Calculated properties

r2SCAN+rVV10 gives the Ta-Rh-Cu compound TaRhCu4 [F-43m] a volume per atom of 12.4 Å³/atom. MS1 gives the neutral Y vacancy (next to 12 Ni, 1 Pt and 3 Y) in Y-Pt-Ni compound Y3PtNi8 [Cm] (36-atom supercell) a mean density of states in a window of roughly ±0.4 eV centred on E_F of 1.025 states/eV per atom. r2SCAN+SOC predicts that W substituting for Ta in Ta2VRh [P42/mmc] (1 in 16) has a mean density of states in a window of roughly ±0.4 eV centred on E_F of 0.839 states/eV per atom. r²SCAN predicts that the (110) surface of Ti2Nb2CN3 [P4/mmm] (10.8 Å film) has an avg. NN distance r_NN of 2.109 Å, a slab thickness d between the centres of the outermost atoms of 8.919 Å and a smallest interatomic separation of 2.021 Å. DFT-LDA predicts that the (110) surface plane of Nb-Cr compound NbCr [Pm-3m] (t_film = 8.7 Å) has a work function of 4.36 eV. rVV10 gives FeTa2S6 [C2/m] a mean density of states in a window of roughly ±0.2 eV centred on E_F of 0.326 states/eV per atom, an electron spin polarization in an energy window around E_F of -54.17 % and a maximum site-projected spin moment of 2.126 μ_B. GGA-PBEsol gives the neutral Rb vacancy (8-fold site) in rubidium platinum hydride Rb3PtH5 [P4/mbm] (36-atom supercell) a total magnetic moment per cell of 1 μ_B and a maximum site-projected spin moment of 0.245 μ_B. HSE gives the Sc-Ag-Ga compound Sc2Ag3Ga2 [Cmmm] a calculated band gap E_g of 0.00 eV. DFT-LDA gives WMo4Ge10 [Fmmm] a mean density of states in a window of roughly ±0.4 eV centred on E_F of 0.270 states/eV per atom. HSE03 gives a neutral Cr-on-La antisite in LaCrF6 [Fm-3m] (32-atom cell) a calculated largest E_g near the Fermi energy of 3.415 eV, a calculated gap between the highest occupied and lowest unoccupied levels of 3.415 eV, a total magnetic moment per cell of 15 μ_B and a maximum site-projected spin moment of 2.716 μ_B. HSE predicts that Ta substituting for Ti in TiPdGe [P31m] (1 in 9) has a mean density of states in a window of roughly ±0.4 eV centred on E_F of 0.341 states/eV per atom. rVV10 gives a two-dimensional structure of yttrium copper manganese telluride YCuMnTe3 [Cmcm] (2 ML) an avg. NN distance r_NN of 2.746 Å, a height difference Δz between the highest and lowest atoms of 11.64 Å and an avg. interlayer spacing of 7.277 Å. HSE gives a (001) film of Y3AlSe2 (about 13 Å thick (on the ordered crystal's own axes), with La for the outermost Y) a calculated band gap E_g of 0.00 eV. r²SCAN predicts that ordered Sn0.5Ge1.5C [P3m1] has a ΔE_f of 0.63 eV/atom. Stillinger-Weber (force field) predicts that the Cd5SSe2Te2(010) surface [Cm] (t_film = 8.8 Å) has a surface formation energy of 0.69 J/m^2. HISS+SOC predicts that a (010)-oriented film of Nb-Ni compound Nb5Ni (~13 Å slab cut parallel to the {110} planes of the cubic parent structure) has a work function of 4.54 eV. GGA-PBEsol predicts that a (010)-oriented film of Y-Au-Zn compound Y3Au2Zn3 (≈10-Å-thick layer with the outermost Y substituted by Gd, indices in the ordered crystal's lattice basis) has an avg. NN distance r_NN of 2.735 Å, a height difference Δz between the highest and lowest atoms of 8.352 Å and a distance from a substituent to the closest unsubstituted atom of the slab of 2.992 Å. BEEF-vdW gives the neutral Co vacancy (site 1 of 3) in V-Co compound V3Co5 [Cmmm] (in the vanadium-rich limit, using a cell of 32 atoms) (remark: doubtful: it includes the strain energy of another functional's geometry) a formation energy E_f of 1.45 eV. optB88-vdW predicts that the Ba-Sr-Ir compound Ba8Sr6Ir [R-3] has a mean density of states in a window of roughly ±0.4 eV centred on E_F of 0.997 states/eV per atom. TPSS predicts that a neutral Zr-on-Y antisite in yttrium zirconium nitride YZrN2 [P4/mmm] (supercell size: 32 atoms, reference: pure elements) (remark: doubtful: it includes the strain energy of another functional's geometry) has a formation energy E_f of -0.24 eV. r²SCAN gives a (10-10)-oriented film of Ba-La-Ag compound Ba2LaAg6 (thickness ≈ 7 Å, indexed as {11-20} in the underlying hexagonal cell, Au substituted for the outermost Ag) a work function of 2.76 eV. optPBE-vdW gives the (110) surface of Y2AgSe [Cmcm] (7.8 Å film) (remark: doubtful: it includes the strain energy of another functional's geometry) a surface formation energy of 1.19 J/m^2. GGA-PBEsol gives the Ca-Sc-Pt-Al compound CaScPt2Al [I-4m2] (remark: without LO-TO splitting) a highest phonon wavenumber at q = 0 (without LO–TO splitting) of 326 cm-1. MACE-MPA-0 (machine-learned potential) gives the indium orthoniobate(010) surface [P2/c] (t_film = 11.6 Å) a surface formation energy of 0.74 J/m^2. GGA-PBEsol gives S-site Bi (site 3 of 3) in hexagonal digallium trisulfide (substitution level 1/18) an energy of substitution of 2.13 eV. r²SCAN predicts that Fe-site Os (13-fold site) in ε-Fe5Al8 (substitution level 1/10) has a mean density of states in a window of roughly ±0.4 eV centred on E_F of 0.312 states/eV per atom, an electron spin polarization in an energy window around E_F of -34.75 % and a maximum site-projected spin moment of 2.372 μ_B. r²SCAN gives Ru-site Co (site 3 of 4) in barium ruthenium oxide Ba2Ru7O18 [P-1] (substitution level 1/7) (remark: doubtful) a lattice constant a of 6.724 Å, a lattice parameter b of 7.074 Å, a c lattice constant of 7.452 Å, a mean distance between the dopant and its 6 nearest neighbours of 1.919 Å and a lattice volume change on a per-atom basis of -2.204 %. TPSS predicts that a neutral Ra vacancy in LiRaAgAs2 [I-4m2] (25-atom cell) has a mean density of states in a window of roughly ±0.4 eV centred on E_F of 0.251 states/eV per atom. HSEsol predicts that the neutral Ti vacancy (11-fold site) in titanium gallium silicide Ti5GaSi2 [I4/mcm] (32-atom supercell) has a mean density of states in a window of roughly ±0.4 eV centred on E_F of 0.769 states/eV per atom. r²SCAN gives Tl-site Cd (10-fold site) in Sr-Tl compound Sr5Tl3 [Fmmm] (substitution level 1/12) an energy of substitution of 0.48 eV. GGA-PBEsol gives a (001)-oriented film of Ca-Mg-Rh compound Ca8Mg2Rh (≈13-Å-thick layer with the outermost Ca substituted by Li, indices in the ordered crystal's lattice basis) a work function of 3.08 eV. r²SCAN predicts that VIn3Ga [R-3m] has a mean density of states in a window of roughly ±0.4 eV centred on E_F of 0.509 states/eV per atom, an electron spin polarization in an energy window around E_F of -42.92 %, a maximum site-projected spin moment of 0.954 μ_B and an alloy formation enthalpy from the Im-3m parent compounds VGa4 and VIn4 of 11.40 meV/atom.